Simulation summary

According to HSE06, an interstitial H atom next to O at the As position in zinc-blende GaAs (F4̄3m, no. 216) (charge +1, spin 1/2, about Cs symmetry, nucleus: As with 4 Ga at 2.45 to 2.46 Å, 2.45 Å from the atom with the most spin) (remark: this charge is never the stable one) has a quadrupole coupling eQVzz/h of ⁷⁵As of 11.8 MHz, a field-gradient asymmetry η of 0.35, a net spin on the atom (in its Voronoi cell) of 0.045 electrons, a net s spin on the atom (in its PAW sphere) of 0.002 electrons, a net p spin on the atom (in its PAW sphere) of 0.018 electrons and a net d spin on the atom (in its PAW sphere) of 0.002 electrons. According to PBEsol on rescaled r²SCAN geometries, B bound to the V vacancy in cubic VC (Fm3̄m, no. 225) (B (4 C neighbours), off-lattice host C, energy incl. vacancy formation, B delivered from B₂H₆ with H₂ released, μ_V = pure V) (remark: not checked against measurements; run without spin, though r2SCAN would give the crystal moments) has a solution energy (without zero-point energy) of 3.42 eV and a solution energy (with zero-point energy from r2SCAN) of 3.10 eV. According to r²SCAN+rVV10, the reaction O-AsCl2* + H2O → O-AsCl(OH)* + HCl (co-reactant's ligand exchange; following O-H* + AsCl3 → O-AsCl2* + HCl; the grafted As is bonded to one O of the surface) on SiO₂(101) (α-cristobalite, 4.9 single silanols/nm²) (in-plane supercell area of 1.63 nm²) has a length of the new As-O bond in the product of 1.76 Å. According to a mean-field microkinetic model on rev-vdW-DF2 (worse than guessing on published processes), the thermal ALD recipe for CoSi₂ on CoSi₂(110) (Co/Si termination, pulse 1: CpCo(CO)2, pulse 2: SiH₄, pulse 3: H₂) (doses: 10 Pa for 2 s then 100 Pa for 10 s then 100 Pa for 10 s, with 5 s purges) (remark: this model missed its lab check; the precursor already loosens a ligand as it lands; the model has no sink for the precursor's carbon, so any that stays limits growth; no growth of CoSi2; that may be false, as this functional puts deposition too far uphill; not yet steady) has a net Co growth per cycle (100 °C) of 0.00 atoms/nm² and a net Si growth per cycle (100 °C) of 0.00 atoms/nm². According to r²SCAN+rVV10, the etch step (*Si)(*SiH)2Si• + IF5(g) → (*Si)(*SiH)2SiF + IF4(g) (the dangling bond taking F from IF5) on Si(110) surface with each topmost Si atom bonded to one H atom (simulation cell of 1.25 nm²) (remark: this method missed its lab check on barriers; semilocal DFT tends to lower or remove radicals' barriers) has an activation barrier (from the adsorbed state) of 0.32 eV and a transition-state energy (relative to the separated reactants) of -0.11 eV. According to PBEsol on rescaled r²SCAN geometries, B trapped at a vacancy of Zr in ZrN (Fm-3m) (B next to 3 N, including the vacancy's formation, B taken from B2H6 with release of H2, removed Zr referred to the pure element) (remark: not checked against measurements) has a solution energy (without zero-point energy) of 4.96 eV and a solution energy (with zero-point energy from r2SCAN) of 4.66 eV. At the HSE06 level, N at the O position next to F at the O position in argutite (GeO₂) (charge +1, spin 1/2, about C2v symmetry, nucleus: O with 3 Ge at 1.81 to 1.91 Å, 2.94 Å from the atom with the most spin, mean of 2 alike) shows a principal ¹⁷O hyperfine value (smallest in size) of 1.25 MHz, a principal ¹⁷O hyperfine value (middle in size) of 1.66 MHz, a principal ¹⁷O hyperfine value (largest in size) of 1.94 MHz and a core-polarization part of the isotropic ¹⁷O hyperfine coupling of -0.37 MHz. According to r²SCAN, Ge on Mg's site in MgO (Fm-3m) (net spin 0 μB at charge +2 and 1 μB at charge +1) (remark: one charge is never the lowest (negative U); this method missed its lab check) has a transition level above valence band (+2/+1) of 3.61 eV and a transition level below conduction band (+2/+1) of 2.08 eV.